DFT results

## K2Pr4O2Cl9 in P21/m
r²SCAN+rVV10 results
3p orbital population per Cl atom (occupied states): 5.5
DOS-weighted average of E − E_VBM over occupied Cl 3p states: -5.96 eV

## Cs4AcO4 in C2/m
r²SCAN+rVV10 results
2p orbital population per O atom (occupied states): 5.0
DOS-weighted average of E − E_VBM over occupied O 2p states: -1.07 eV